* CuAu-I AlAs2Ga, Ag interstitial defect (Ag_i), atomically ordered alloy: DFT-r2SCAN (remark: the guest may have taken a host atom's site) Bader charge of the Ag atom in charge state -1 0.03 e
* reaction Sc(Me-amd)(Cp)* → Sc(Cp)* + Me-amd* on Al/Sc-terminated Al3Sc(111), Me-amd: N,N'-dimethylacetamidinate: harmonic transition-state theory on RPBE//rev-vdW-DF2 (remark: no saddle, and the path may rise further) log₁₀ of the forward rate constant kf (s⁻¹) at 200 °C 3.3, log₁₀ of the forward rate constant kf (s⁻¹) at 300 °C 4.9, log₁₀ of the forward rate constant kf (s⁻¹) at 400 °C 6.0, log10 of the reverse rate constant in s⁻¹ at 300 °C, per site at unit coverages 13.1
* fluorinated wz-ZnO(10-10), 11.9 F nm⁻², reaction Zn(Me2amd)* + F* → Zn vacancy + ZnF(Me2amd)(g) (Me2amd = N,N'-dimethylacetamidinate) at a top Zn atom (originally bonded to 4 F and 1 O), A = 1.34 nm² per surface cell: RPBE//r2SCAN+rVV10 (remark: not checked against measurements; the surface is metastable, as it has a lower form) energy to desorb the etch product 0.95 eV
* α-Al2O3 in R-3c, #167, Al-site Ca (CaAl): DFT-HSE06 (remark: a lower state may be missing; a further charge may be stable; not checked against measurements) lower end of the stable charge-state range -1 e
* bixbyite In2O3 in Ia-3, #206, In-site Re (ReIn), energetically preferred configuration in each charge state: DFT-HSE06 (remark: its two charges lie on unlike sites or axes; not checked against measurements) (2+/+) double donor level above the valence band 2.00 eV, pressure dependence of the (+2/+1) level above EV, d(ET − EV)/dP -7 meV/GPa, d[EC − ε(+2/+1)]/dP 44 meV/GPa
* Sn-O bond-breaking step in wet etching of a tin-oxo resist by aqueous HCl (cluster model Sn(OH)3-OSn(OH)2CH3), 1 M pre-complexed etchant, +3 explicit H2O, new metal-ligand bond forms first: ωB97M-V/C-PCM//B3LYP-D4 (remark: this method missed its lab check; the metal has fewer neighbors than in many solids, so may react far more easily than its film; the metal may hold too few waters; ωB97M-V's barriers on metals are below measured ones; forms with a further bridge, which can be much lower, were left out) ΔG‡(25 °C, largest rise from reactants or any earlier minimum) 30.0 kJ mol⁻¹, log10 of the Eyring rate constant per bond (s⁻¹) at 25 °C and 1 M preassociated etchant 7.5
* a-InGaZnO4 obtained at a quenching rate of 3 K ps⁻¹, Ga atom (bonded to 4 O; 2.61 Å from the defect) at interstitial H (charge -1; as H on metal; nearest metals In at 1.8 Å, Ga at 2.1 Å, Ga at 2.6 Å, Ga at 2.8 Å and Ga at 2.8 Å): DFT-r2SCAN (remark: not checked against measurements; a learned potential made the glass; usually not the lowest form at this charge; includes a lasting rearrangement of the glass; without the cell's charged background, about 0.2 eV higher per unit of positive charge; with the core hole its sign may differ) ΔEB(Ga 1s, initial state) with respect to the pristine-film Ga average -0.05 eV, initial-state Ga 1s core-level binding energy shift relative to the same atom in the defect-free structure -0.18 eV
* aqueous cleavage of the Si-O bond of Si(OSi(OH)3)2(OH)-OSi(OH)3 (a cluster model of SiO2) by OH⁻, extra explicit waters: 3, etchant: 1 M, mechanism: associative: ωB97M-V/SMD//B3LYP-D4 (remark: this method missed its lab check; in ωB97M-V/SMD it lies below a neighboring minimum, so is no barrier from that side) first transition-state free energy referenced to the reactants at infinite separation (silicon–oxygen bond formation, 25 °C) 13.9 kJ mol⁻¹, TS2 free energy referenced to the free reactants (H-transfer step, T = 25 °C) 8.3 kJ mol⁻¹
* clean Si(001)-2×1, strained by −3.0% in its plane, reaction Al (second layer) + Si (top layer) → Al (top layer) + Si (second layer) (direct exchange between the top two layers; the two bonded atoms swap places directly, with no adatom or vacancy to help), 2.22 nm² cell: r2SCAN+rVV10 (remark: not checked against measurements; the reference surface relaxed to a lower form) ΔE_rxn -0.40 eV, ΔE to the best-site product found -0.55 eV
* phi-AgIn2 in I4/mcm, r2SCAN structure: r2SCAN + spin-orbit coupling + Boltzmann transport with a constant mean free path (remark: the same calculation in r2SCAN missed its lab check; the mean Hall coefficient's sign depends on the scattering that is assumed) initial slope dρ_H/dB of the ordinary Hall resistivity for B ∥ a at 295 K (negative if electron-like) 0.656 ×10⁻¹⁰ m³/C, ordinary part of the weak-field Hall coefficient at 295 K for H//c (RH < 0 if electron-like) -0.529 ×10⁻¹⁰ m³/C, orientation-averaged normal Hall coefficient at 295 K (low field, negative for n-type conduction) 0.261 ×10⁻¹⁰ m³/C
* pseudomorphic Fe on clean TaC(100), 3 ML: r2SCAN+rVV10 work function Φ 4.04 eV, nearest-neighbor distance from the first layer to substrate C 1.91 Å, Bader partial charge per atom in the first layer 0.10 e, size of the outermost atomic layer's Hirshfeld spin moment, per atom 3.19 μB, d-band center of the topmost atomic layer (EF = 0) -1.25 eV
* substitutional nitrogen impurity (N_O) in an amorphous oxide of In and Zn in the atomic ratio 1:1, on a threefold O site with Zn (1.86, 1.88 Å) and In (2.07 Å) neighbors in the defect-free host, Fermi energy at the conduction band edge, with respect to ½N2 and ½O2: DFT-HSE06 (remark: a learned potential made the glass; not checked against measurements, and a related check on crystals missed; a single hole may be bound too weakly; one site in one model) ΔEf (charge 0) 4.32 eV